When a (11-20)-oriented Pb4SnS2Te3 surface [R-3m, no. 166] (4.4-Å-thick slab) is calculated with BLYP, the electron affinity is 3.03 eV.

We ran DFT-PBE on the (100) surface of rutile GeO2 [P42/mnm] (15.6 Å film) and found that its electron affinity is 6.59 eV.

We ran DFT (LDA) on a sheet of SnPtS4 [C2/m] (1 layer) and found that its electron affinity is 5.17 eV.

We ran DFT-PBEsol on a (11-20)-oriented In2GaAsSb2 surface [P3m1, no. 156] (8.8-Å-thick slab) and found that its electron affinity is 3.97 eV.

We ran DFT-r2SCAN on the (11-20) surface of CdSnTe3 [R3m] (4.4 Å film) and found that its electron affinity is 3.94 eV.

We ran DFT-r2SCAN on a sheet of CrBr3 and found that its electron affinity is 4.94 eV.

We ran PBE0@PBE on a sheet of 1T-HfSe2 [P-3m1] (1 layer) and found that its electron affinity is 4.30 eV.

When a (11-20)-oriented Hg2Zn3S4Se surface [R3m, no. 160] (7.9-Å-thick slab) is calculated with DFT-PBEsol, the electron affinity is 4.37 eV.

We ran r2SCAN+D4 on a (110)-oriented β-SiC surface (6.2 Å slab, dangling bonds saturated with H) and found that its electron affinity is 2.52 eV.

When a (010)-oriented Al2Se3 surface [Cc, no. 9] (13.4-Å-thick slab) is calculated with PBE0@PBE, the electron affinity is 3.46 eV.

When a sheet of ordered In0.5Ga0.5Se [P3m1, no. 156] (2 layers thick) is calculated with PBE+D3(BJ) (remark: doubtful), the electron affinity is 4.67 eV.

We ran PBE+D3(BJ) on a sheet of HfSSe [P3m1, no. 156] (3 layers thick) and found that its electron affinity is 5.07 eV.